Computed values

TPSS gives a chalcopyrite MgSiN₂(110) slab (8.2 Å thick) (remark: doubtful: it includes the strain energy of another functional's geometry) a surface energy of 2.10 J/m².